r2SCAN run on Ga₂O₃ (amorphous), Ga atom (neighbours O at 1.89, 1.90, 2.00, 2.01 and 2.06 Å; nearest metal Ga at 2.96 Å; 2.02 Å from the defect) at an O vacancy (charge +1; the missing O was bonded to 3 Ga; nearest metals Ga at 1.7 Å, Ga at 1.9 Å, Ga at 2.0 Å, Ga at 3.1 Å and Ga at 3.4 Å) (remark: a learned potential made the glass; this form is never the stable one in HSE06) finished: s-projected atomic spin population (PAW sphere) = 0.007 electrons, p-projected spin density integrated over the atomic PAW sphere = 0.007 electrons, nd↑ − nd↓ in the atom's PAW sphere = 0.005 electrons
r2SCAN run on amorphous InGaO_x (In/Ga = 1/5), O atom (neighbours Ga at 1.82 Å (which has 4 O), Ga at 1.85 Å (4 O), In at 2.10 Å (4 O); 2.69 Å from the defect) at an O vacancy holding one H (charge 0; as H on metal; the missing O was bonded to 1 In and 2 Ga; nearest metals Ga at 1.8 Å, In at 2.1 Å, Ga at 2.7 Å, Ga at 3.5 Å and Ga at 3.6 Å) (remark: a learned potential made the glass; it may ionize in a larger cell; this form is never the stable one in HSE06) finished: s-projected atomic spin population (PAW sphere) = 0.012 electrons, p-projected spin density integrated over the atomic PAW sphere = 0.041 electrons
HSE06 on r2SCAN geometries run on a-InGaZnO₄ obtained at a quenching rate of 3 K ps⁻¹, O atom (neighbours Ga at 1.87 Å (which has 4 O), Ga at 1.95 Å (5 O), In at 2.14 Å (5 O); 2.82 Å from the defect) at an O vacancy (charge +1; the missing O was bonded to 2 In and 1 Zn; nearest metals In at 2.0 Å, In at 2.1 Å, Zn at 2.1 Å, Ga at 2.9 Å and Zn at 3.4 Å) (remark: a learned potential made the glass; this form is never the stable one in HSE06) finished: s-projected atomic spin population (PAW sphere) = 0.010 electrons, p-projected spin density integrated over the atomic PAW sphere = 0.071 electrons
LAK on r2SCAN geometries run on a-In–Ga–Zn–O with cation ratio In:Ga:Zn = 2:1:2, In atom (neighbours O at 2.05, 2.13, 2.17, 2.17 and 2.33 Å; nearest metal Ga at 2.99 Å; 4.63 Å from the defect) at an O vacancy holding one H (charge 0; as H on metal; the missing O was bonded to 3 In and 1 Ga; nearest metals Ga at 1.8 Å, In at 2.4 Å, In at 2.5 Å, In at 2.6 Å and Ga at 3.4 Å) (remark: a learned potential made the glass; it may ionize in a larger cell; this form is never the stable one in HSE06) finished: s-projected atomic spin population (PAW sphere) = 0.005 electrons, p-projected spin density integrated over the atomic PAW sphere = 0.000 electrons, nd↑ − nd↓ in the atom's PAW sphere = 0.000 electrons
HSE06 on r2SCAN geometries run on amorphous GaZnO_x (Ga/Zn = 1/1), Ga atom (neighbours O at 1.81, 1.82, 1.85 and 1.91 Å; nearest metal Zn at 2.97 Å; 4.33 Å from the defect) at an O vacancy (charge +1; the missing O was bonded to 3 Ga; nearest metals Ga at 1.6 Å, Ga at 1.9 Å, Ga at 2.7 Å, Zn at 3.2 Å and Zn at 3.2 Å) (remark: a learned potential made the glass; this form is never the stable one in HSE06) finished: s-projected atomic spin population (PAW sphere) = 0.001 electrons, p-projected spin density integrated over the atomic PAW sphere = 0.002 electrons, nd↑ − nd↓ in the atom's PAW sphere = 0.001 electrons
LAK on r2SCAN geometries run on amorphous GaZnO_x (Ga/Zn = 5/1), O atom (neighbours Ga at 1.84 Å (which has 5 O), Zn at 1.89 Å (4 O), Zn at 1.90 Å (3 O); 2.58 Å from the defect) at an O vacancy holding two H (charge +1; as two H on metals; the missing O was bonded to 2 Ga and 2 Zn; nearest metals Ga at 2.0 Å, Zn at 2.0 Å, Zn at 2.3 Å, Ga at 2.4 Å and Ga at 3.3 Å) (remark: a learned potential made the glass; this form is never the stable one in HSE06) finished: s-projected atomic spin population (PAW sphere) = 0.003 electrons, p-projected spin density integrated over the atomic PAW sphere = 0.082 electrons
r2SCAN run on a-In–Ga–Zn–O with cation ratio In:Ga:Zn = 3:1:1, Zn atom (neighbours O at 1.90, 1.92, 2.07 and 2.11 Å; nearest metal In at 3.08 Å; 4.74 Å from the defect) at an O vacancy holding two H (charge +1; as two H on metals; the missing O was bonded to 1 In and 3 Zn; nearest metals Zn at 2.0 Å, Zn at 2.1 Å, In at 2.2 Å, Zn at 2.8 Å and Zn at 3.3 Å) (remark: a learned potential made the glass; the structure isn't a minimum in HSE06; this form is never the stable one in HSE06) finished: s-projected atomic spin population (PAW sphere) = -0.002 electrons, p-projected spin density integrated over the atomic PAW sphere = 0.002 electrons, nd↑ − nd↓ in the atom's PAW sphere = 0.011 electrons
HSE06 on r2SCAN geometries run on amorphous In-Ga-Zn oxide (In:Ga:Zn = 1:4:1), Zn atom (neighbours O at 1.82, 1.97 and 1.99 Å; nearest metal Zn at 2.78 Å; 2.02 Å from the defect) at an O vacancy (charge +1; the missing O was bonded to 1 Ga and 2 Zn; nearest metals Ga at 1.8 Å, Zn at 2.0 Å, Zn at 2.3 Å, Ga at 3.2 Å and Ga at 3.5 Å) (remark: a learned potential made the glass; this form is never the stable one in HSE06) finished: s-projected atomic spin population (PAW sphere) = 0.013 electrons, p-projected spin density integrated over the atomic PAW sphere = 0.018 electrons, nd↑ − nd↓ in the atom's PAW sphere = 0.012 electrons